Computed values

[r²SCAN] Ti2Cr2Al7Ga5 (I-42m) (remark: doubtful: it includes the strain energy of another functional's geometry): mixing enthalpy with respect to P4/mmm TiCrAl6 and P4/mmm TiCrGa6 = -21.14 meV atom⁻¹